First-principles data

Calculations on a 5-layer stack of WS2 in AbA CaC BcB CbC BcB stacking (registry given bottom first, anions in caps) with rev-vdW-DF2 (remark: not checked against measurements) yield an avg. ESP at layer 2 atoms minus avg. ESP at layer 1 atoms (bottom-up numbering) of 68.9 mV, an avg. ESP at layer 3 atoms minus avg. ESP at layer 2 atoms (bottom-up numbering) of 60.7 mV, an avg. ESP at layer 4 atoms minus avg. ESP at layer 3 atoms (bottom-up numbering) of -0.3 mV and an avg. ESP at layer 5 atoms minus avg. ESP at layer 4 atoms (bottom-up numbering) of -8.1 mV.
With PBEsol, we obtain for N at the Rh(111)/N-terminated TiN(111) coincidence interface (one solute per 1.00 nm² of interface, lattice-matched at 16:13 surface cells with a 13.9° twist, mismatch strain of -0.4% and -0.4% taken up by TiN) (remark: not checked against measurements; an idealized interface, with no sites tried inside the TiN) a minimum segregation energy over all sites, relative to an interstitial site in bulk Rh (negative if bound) of -0.25 eV.
Calculations on C$_5$H$_8$NO$_2$⁻ binding to [Al(H$_2$O)$_6$]³⁺ in water (giving [Al(C$_5$H$_9$NO$_2$)(OH)(H$_2$O)$_4$]²⁺ + H$_2$O) (ligand, in any protonation state: L-prolinate) with PBE0-D3(BJ)/SMD//B3LYP-D4 with no outer waters (remark: the same calculation in ωB97M-V/SMD missed its lab check; the method's mean absolute error on like measurements is 8.8 log units) yield a decadic logarithm of the complexation constant at 25 °C of 20.7.
With HSE06 + one-dimensional multiphonon theory, we obtain for Hg on Hf's site in monoclinic HfO2 (P21/c) (net spin 1 μB at charge +1 and 0 μB at charge 0) (remark: the host also self-traps holes; such values missed their lab check badly, and real capture can be far faster) a direct nonradiative multiphonon hole capture cross section at T = 300 K, initial charge state 0 of 2.1e-15 cm², a direct nonradiative multiphonon hole capture cross section at T = 150 K, initial charge state 0 of 2.7e-15 cm², a direct nonradiative multiphonon hole capture cross section at T = 450 K, initial charge state 0 of 1.8e-15 cm², a hole trapping coefficient at 300 K via direct multiphonon emission, trap charge state 0 prior to capture of 1.4e-08 cm³/s and an E$_a$ of the hole-capture cross-section σ$_p$(T) around 300 K (initial charge state q = 0) of -0.01 eV.
Calculations on NH$_2$NH on NH-precovered Mo(110) (12.5 NH/nm²) (in-plane cell area 1.12 nm²) with rev-vdW-DF2 yield a sum of net atomic Bader charges over the adsorbate of -0.49 e, a ΔΦ$_{ads}$ of 0.06 eV and a maximum harmonic vibrational wavenumber of the adsorbate of 3319 cm^-1.
Calculations on a surface Zn atom (bonded to 3 O and F; 2.6 Å below the surface's top heavy atom; one of 4 alike) of fluorinated wurtzite ZnO(10-10), with 11.9 F per nm² with PBEsol ΔSCF on r²SCAN+rVV10 geometries (remark: its lab check passed, but had no case like this; the surface is metastable, as it has a lower form; its calibration, in a metal, may not carry over) yield a Zn 2p3/2 binding energy (referenced to the vacuum level, calibrated to one measured line) of 1027.75 eV.
Calculations on cleavage of the AlH$_2$–PH$_3$ bond in gas-phase AlH$_2$(PH$_3$) with ωB97M-V//ωB97X-D3(BJ) (remark: not checked against measurements) yield a bond cleavage energy at 0 K of 0.50 eV.
Calculations on the reaction O-H* + Ru(EtCp)2 → O-Ru(EtCp)* + EtCpH (Ru(EtCp)2 = bis(ethylcyclopentadienyl)ruthenium) at a full inhibitor layer of 1,3-diisopropylimidazol-2-ylidene (bound by IiPr + H* → C9H17N2*; 0.7 per nm²) on methylated amorphous SiO2 (a model of SiOCH), with 2.8 Si-CH3 and 1.4 OH per nm² (1.45 nm² cell, gas at 10 Pa) with transition-state theory on ωB97M-V//r²SCAN+rVV10 (remark: not checked against measurements; one patch of a glass that a learned potential made; the slab may have a lower form; with estimated vibrations) yield a log₁₀ of the net reaction rate per surface site (s⁻¹) at 150 °C, side reactions ignored of -28.1, a log₁₀ of the net reaction rate per surface site (s⁻¹) at 250 °C, side reactions ignored of -22.6 and a log₁₀ of the net reaction rate per surface site (s⁻¹) at 350 °C, side reactions ignored of -19.1.
With r²SCAN+rVV10, we obtain for wurtzite Al0.75Sc0.25N with Mg on 18.8% of the cation sites and compensating vacancies on 6.25% of the N sites (stress-free, one quasi-random Al27Sc12Mg9N45 cell) an average Born effective charge of N perpendicular to the c axis of -2.68 e and a Z*$_{33}$(N), mean, with axis 3 along c of -2.94 e.
With ωB97M-V//ωB97X-D3(BJ), we obtain for gaseous AlMe(OMe) (name: methoxo(methyl)aluminium) (remark: not checked against measurements) a vertical ionization energy of 7.16 eV, an adiabatic IP of 6.25 eV, a vertical first electron affinity of 0.81 eV, an EA_ad of 1.15 eV and a VDE of the anion of 1.38 eV.
With r²SCAN+rVV10, we obtain for one HCl molecule in carbon-doped oxide (SiCOH) with one CH3 per Si (amorphous Si$_{22}$C$_{22}$O$_{33}$H$_{66}$ model) (at the transition state in the bottleneck of one cell, centered 1.66 Å from the nearest atom of the unperturbed glass, shortest contact H···H 1.85 Å) (remark: the glass is a bond-switching model; a lower path may be missing) a rigid-host harmonic ω$_{max}$ of the guest of 2890 cm^-1, a rigid-host harmonic frequency ω of guest mode 2 (in descending order of frequency) of 180 cm^-1, a 3rd highest harmonic eigenfrequency of the guest with the glass immobilised of 170 cm^-1, a 4th highest guest harmonic frequency in the frozen-host approximation of 110 cm^-1 and a 5th highest guest harmonic frequency in the frozen-host approximation of 50 cm^-1.
Calculations on a 4-atom copper cluster on the bare (0001) face of β-Si$_3$N$_4$ (without surface reaction) with PBEsol (remark: the same calculation in r2SCAN+rVV10 missed its lab check; the surface is metastable, as it has a lower form) yield an energy of the heaped or upright form less the flat-lying form of 0.58 eV.
With r²SCAN, we obtain for the Ti_Ru-C_i pair in hexagonal elemental ruthenium (P6$_3$/mmc) (96-site supercell, pair separation 2.07 Å, 4 common host neighbors, C coordinated by 5 Ru) (remark: not checked against measurements) a binding energy of the complex (positive if association is favoured) of 0.497 eV.
Calculations on a free-standing (111) film of 2 cation layers cut from polar orthorhombic (Pca21) ZrO2 (polar axis c, with 1 × (OH⁻ added on the positive face and H⁺ added on the negative face) per 46 Å² cell) with r²SCAN+rVV10 (remark: not checked against measurements) yield a tensile surface stress along the 7.17 Å in-plane lattice vector (compression negative) of 4.83 N/m, a surface stress perpendicular to the 7.17 Å cell edge (tensile positive) of 2.64 N/m and an absolute value of the shear surface stress τ$_{xy}$ with x parallel to the 7.17 Å lattice vector of 0.15 N/m.
With DD-r²SCAN + one-dimensional multiphonon theory with HSE06 coupling, we obtain for Cr at an interstitial site in diamond cubic elemental silicon (total magnetization (μB): 5 for q = +1, 4 for q = 0) (remark: from an extrapolated curve; near or past the s-wave limit, so it only shows fast capture; such values missed their lab check badly, and real capture can be far faster) a σ$_n$(T = 300 K) for direct multiphonon capture of an electron at a defect of charge +1 of 2.1e-13 cm².
Calculations on a pseudomorphic W overlayer on single-layer MoS$_2$ (3 ML film) with r²SCAN+rVV10 yield an electron work function of 4.38 eV, a nearest-neighbor distance from the first layer to substrate S of 2.40 Å, a QTAIM (Bader) charge per atom of the first layer of 0.47 e, an abs(m$_s$) per atom in the topmost layer, Hirshfeld partitioning of 0.00 μ_B and a surface-layer d-band centre with respect to the Fermi level of 0.33 eV.
Calculations on aqueous [As(C6H4O2)(OH)4]⁻ (octahedral, singlet, ligand bound by 2 phenolic O; ligand, in any protonation state: catecholate) with ωB97M-V/SMD//B3LYP-D4 with no outer waters yield a lowest Wiberg bond order from As to the ligand's phenolic O of 0.52, a highest Wiberg bond order from As to the ligand's phenolic O of 0.53, a smallest Wiberg bond order among the As–OH bonds of 0.62 and a maximum As–OH Wiberg bond index of 0.65.
Calculations on the reaction SiCl4(g) → SiCl3* + Cl* (dissociative adsorption) at two neighbouring atoms of a step's edge (bare Si and bare Si) on otherwise H-terminated 4H-SiC(000$\bar{1}$) with bilayer steps (A = 2.62 nm² per surface cell) with r²SCAN+rVV10 (remark: its electronic state is in doubt) yield a transition-state interatomic distance of the Si–Si bond made in the reaction of 3.37 Å, a R(Cl-Si) in the transition-state geometry, new bond of 3.17 Å, a transition-state interatomic distance of the Si–Cl bond broken in the reaction of 2.05 Å and a lower bound on ν$_{imag}$ at the transition state of 293 cm^-1.
Calculations on the Y–Ta pair (neutral atoms, isolated) (energies in the center-of-mass system, classical scattering by the repulsive branch of the lowest state identified) with scalar-relativistic ωB97M-V (remark: not checked against measurements) yield a transport cross-section σ$_{tr}$ at E = 100 eV of 4.96 Å², a transport cross-section σ$_{tr}$ at E = 300 eV of 3.23 Å², a transport cross-section σ$_{tr}$ at E = 1000 eV of 1.85 Å² and a transport cross-section σ$_{tr}$ at E = 3000 eV of 1.03 Å².
With r²SCAN+rVV10, we obtain for H/NiAl(110) with 1.1 H atoms nm⁻² adsorbed on the originally clean surface (surface area of 0.92 nm² per cell) (remark: from a provisional projection) an initial-state average ICOHP of the back bonds to Ni left unbroken, for surface Al that gains 1 added H neighbors of -1.42 eV and a mean ICOHP per intact Al–Ni back bond in the modified surface, surface Al carrying 1 added H of -1.33 eV.
With CCSD(T)//ωB97X-D3(BJ), we obtain for the gas-phase electron-impact dissociative ionization MoF$_4$ + e⁻ → F⁺ + MoF$_3$ + 2e⁻ (remark: not checked against measurements) a thermodynamic threshold (T = 0 K) of 21.78 eV.
With rev-vdW-DF2//r²SCAN+rVV10, we obtain for the Al(111) surface carrying 7.3 adsorbed iodine atoms per nm², with no termination before adsorption (surface area of 0.83 nm² per cell) (remark: a rebuilt layer, which a real surface needn't reach; r2SCAN+rVV10 missed its lab check on level shifts) a WF of 5.42 eV and a Φ(modified) − Φ(unmodified) of 1.18 eV.
Calculations on a 4-layer stack of InSe in AbbA BccB CaaC AbbA stacking (sites lettered from the bottom, anions in capitals) with rev-vdW-DF2 with spin-orbit coupling (remark: not checked against measurements) yield an avg. ESP at layer 2 atoms minus avg. ESP at layer 1 atoms (bottom-up numbering) of 13.0 mV, an avg. ESP at layer 3 atoms minus avg. ESP at layer 2 atoms (bottom-up numbering) of -6.2 mV and an avg. ESP at layer 4 atoms minus avg. ESP at layer 3 atoms (bottom-up numbering) of -28.0 mV.
Calculations on tetragonal (P42/nmc) Hf$_{0.5}$Zr$_{0.5}$O$_2$ co-doped with Al on 12.5% and Si on 6.25% of the cation sites, with compensating vacancies on 3.12% of the O sites (relaxed lattice parameters and positions (zero stress), one Hf$_{13}$Zr$_{13}$Al$_4$Si$_2$O$_{62}$ SQS, no configurational averaging) with PBEsol (remark: not checked against measurements; the tetragonal cell is distorted, and is tetragonal only on average) yield an average ion-clamped dielectric constant ε$_∞$ of 4.89.